First-principles data

Compound; Space group; Case; Theory; Remark; Result; expt.
Nb4WSe10; Cm, #8; neutral selenium vacancy (site 3 of 10), 45-atom cell; HSE06 hybrid DFT; -; density of states N(E) averaged over approximately EF ± 0.4 eV 0.540 states/eV per atom; -
FeSb2O6(100); P42/mnm, #136; 9.4 Å film; DFT (PBEsol); -; density of states N(E) averaged over approximately EF ± 0.2 eV 0.255 states/eV per atom; -
ZnCdAs8; P-1, #2; -; DFT-LDA; doubtful: it includes the strain energy of another functional's geometry; enthalpy of mixing ΔH_mix from the P21/c end members CdAs4 and ZnAs4 2.465 meV/atom; -
zinc selenide(100); Pmmn, #59; 8.0 Å film; SCAN+rVV10; -; E_vac − E_CBM 3.90 eV; ZnSe (F-43m): electron affinity = 4.09 eV (300 K)
TiPt5(100); Cmmm, #65; 5.8 Å film; DFT (PBEsol); -; vacuum work function 5.21 eV; -
MgZn2Te3(100); I-4m2, #119; 6.5 Å film; HSE06 hybrid DFT; -; calculated band gap Eg 2.54 eV; -
TaCl3Br; Immm, #71; neutral bromine vacancy, 30-atom cell; HSE06+D3(BJ); -; "calculated width of the largest electronic gap close to EF 1.216 eV; calculated energy gap between occupied and unoccupied states 1.130 eV; net spin magnetization integrated over the cell 1 μ_B; largest on-site spin moment 0.195 μ_B"; -
SrNi2Ga2(101); I4/mmm, #139; 11.5 Å film; HSE06 hybrid DFT; -; calculated band gap Eg 0.00 eV; -
Hf2ZrTaS8; C2/m; sheet, 1 layer; HSE06+D3(BJ); -; vacuum work function 5.19 eV; -
Hf3N2O3; Cmc21, #36; -; HSE06 hybrid DFT; -; "unit cell dimension a 3.941 Å; lattice constant b 10.63 Å; unit-cell parameter c 10.71 Å"; -
Ru2AuAl3; P4/mmm; (110) surface, 8.7 Å film; DFT (PBEsol); -; surface formation energy 1.93 J m-2; -
Sr3Pd8Au; C2/m, #12; neutral palladium vacancy (6-fold site), 36-atom cell; DFT (PBEsol); -; density of states N(E) averaged over approximately EF ± 0.4 eV 0.605 states/eV per atom; -
Hf2FePdSb2; I-42d; -; DFT (PBEsol); doubtful; harmonic mean of the directional hole effective masses 1.319 m₀; -
Ag2CO3; P21/m; Ni substituting for C, 1 in 6; r2SCAN meta-GGA; -; "unit cell dimension a 3.210 Å; lattice constant b 9.854 Å; unit-cell parameter c 4.885 Å; mean distance between the dopant and its 3 nearest neighbours 1.811 Å; per-atom volume change ΔV/V0 2.715 %"; -
Ir4Ni5; I4/mmm; (110) surface, 11.0 Å film; DFT (PBEsol); -; surface formation energy 2.87 J m-2; -
Ti2NbIn; Fm-3m, #225; zirconium-on-titanium substitution, 1 in 16; r2SCAN meta-GGA; -; density of states N(E) averaged over approximately EF ± 0.4 eV 0.923 states/eV per atom; -
Sr2AuO2Cl; R-3m, #166; -; DFT (PBEsol); -; V/N 21.6 Å^3/atom; -
Ni4Ag3In3; P-3m1; Pb substituting for In (11-fold site), 1 in 9; r2SCAN meta-GGA; -; density of states N(E) averaged over approximately EF ± 0.4 eV 0.557 states/eV per atom; -
SnSi6C; Cm; (010) surface, 9.1 Å film; HSEsol; -; calculated band gap Eg 0.00 eV; -
Ga2AlSb3(100); Cmc21, #36; 13.0 Å film; DFT (PBEsol); -; E_vac − E_CBM 3.89 eV; -
AuInTe2; I-42m; (001) surface, 6.9 Å film; DFT (PBEsol); -; surface formation energy 0.09 J m-2; -
Au3In3Sn; R-3, #148; -; r²SCAN+SOC; -; density of states N(E) averaged over approximately EF ± 0.4 eV 0.382 states/eV per atom; -
KSn2I5; Fmmm; Al substituting for Sn, 1 in 8; r2SCAN meta-GGA; -; substitutional energy 0.64 eV; -
As2S2Se; P21/c, #14; -; HSE06+D3; -; electron band mass 0.56 m₀; -
Pd2AuCu2(001); C2/m, #12; 8.6 Å film; PET-MAD-S 1.6 (machine-learned potential); -; surface formation energy 1.69 J m-2; -
SrRuSi2; -; (010) film, about 8 Å thick (on the ordered crystal's own axes), with Fe for the outermost Ru; DFT (PBEsol); -; vacuum work function 3.34 eV; -
Ni2AlP; P21/c; -; DFT-LDA; -; density of states N(E) averaged over approximately EF ± 0.4 eV 0.329 states/eV per atom; -
LaYLu4N6; C2, #5; -; HSE06 hybrid DFT; doubtful: it includes the strain energy of another functional's geometry; ΔHf -1.78 eV atom⁻¹; -
La6BiSe5(010); C2/m, #12; 13.0 Å film; DFT-LDA; -; density of states N(E) averaged over approximately EF ± 0.2 eV 0.462 states/eV per atom; -
InAl3BAs5(11-20); R3m, #160; 5.9 Å film; DFT (PBEsol); -; E_vac − E_CBM 4.64 eV; -
ScZnIn2; Cmcm, #63; -; PET-OMat-S (machine-learned potential); -; V/N 21.2 Å^3/atom; -
MgAgP(110); F-43m, #216; 8.6 Å film; HSE12s; -; calculated direct band gap 0.798 eV; -